DFT results

When a free-standing (111) slab of monoclinic (P21/c) HfO2 with 3 cation layers (surface oxygen replaced by fluorine (2 F per O), 4 O exchanged per side per 49 Å²) is calculated with r2SCAN+rVV10 (remark: not checked against measurements), the surface energy σ (mean of both faces, relative to the crystal and free HF and H2O at 0 K) is -0.73 J/m^2, the energy measured from bulk monoclinic (P21/c) and reservoirs of free HF and H2O at 0 K is -369.7 meV per cation, the E_sub per substitution of 2 F for one O on the pristine slab, using HF and producing H2O (negative when energetically favoured) is -1.847 eV, the absolute electrostatic potential energy difference between the vacuum regions on either side of the slab is 0.00 eV and the ionization energy shift with respect to the bare film (referenced to the bulk band edge, average of both faces) is 2.38 eV. We ran r2SCAN on r2SCAN+rVV10 geometries on a free-standing (001) slab of monoclinic (P21/c) Hf0.5Zr0.5O2 with 4 cation layers (hafnium planes alternating with zirconium planes, each surface having 2 oxygen atom(s) per 27 Å² cell replaced with 2 fluorine atoms apiece) (remark: not checked against measurements) and found that its surface energy σ (mean of both faces, relative to the crystal and free HF and H2O at 0 K) is -1.10 J/m^2, its energy measured from bulk monoclinic (P21/c) and reservoirs of free HF and H2O at 0 K is -456.9 meV per cation, its energy of the parent bulk crystal relative to the bulk monoclinic (P21/c) phase is 0.3 meV per cation, its E_sub per substitution of 2 F for one O on the pristine slab, using HF and producing H2O (negative when energetically favoured) is -2.278 eV and its absolute electrostatic potential energy difference between the vacuum regions on either side of the slab is 0.05 eV. We ran PBEsol on r2SCAN+rVV10 geometries on a free-standing ZrO2 slab (parent phase: polar orthorhombic Pca21, orientation: (001), cation layers: 6) (c-axis polarization, per 27 Å² cell: 1 extra Cl⁻ on the positive side, 1 extra H⁺ on the negative side) (remark: not checked against measurements) and found that its surface energy σ (mean of both faces, relative to the crystal and free HCl at 0 K) is 1.05 J/m^2, its formation energy relative to monoclinic P21/c bulk and gas-phase HCl at 0 K is 344.0 meV per cation and its energy of the parent bulk crystal relative to the bulk monoclinic (P21/c) phase is 52.3 meV per cation.